Crystal; System; Functional; Remark; Result
amorphous MoO₃ with 4.1 OH/nm² (model of the native oxide on Mo); reaction O-H* + MoO2Cl2 → O-MoO2Cl* + HCl, supercell area of 1.46 nm²; ωB97M-V//r2SCAN+rVV10; "r2SCAN+rVV10 missed its lab check on barriers; from a constrained structure, not a true saddle; one patch of a glass that a learned potential made"; "activation energy Ea referenced to the adsorbed state 1.01 eV; transition-state level, with the zero of energy at the separated reactants 0.32 eV"
hydroxylated β-Ga2O3(010), with 5.8 terminal OH and 5.8 bridging OH per nm²; reaction OH* + MeSO3H → O3SMe* + H2O (surface group's replacement), 1.37 nm² cell; ωB97M-V//r2SCAN+rVV10; not checked against measurements; "adsorption energy before reaction (negative if bound) -1.08 eV; energy of reaction between isolated reactants and isolated products -1.01 eV; ΔE_rxn from the separated reactants to the adsorbed products, prior to desorption -1.74 eV; desorption energy of the gas-phase product 0.74 eV"